Calculated properties

When Ge<sub>2</sub>P<sub>3</sub>N [P2<sub>1</sub>] is calculated with PBEsol (remark: doubtful: the cell and its end members may not have kept one structure), the mixing energy relative to GeN<sub>2</sub> and GeP<sub>2</sub> in the Pa-3 structure is 103.3 meV per atom.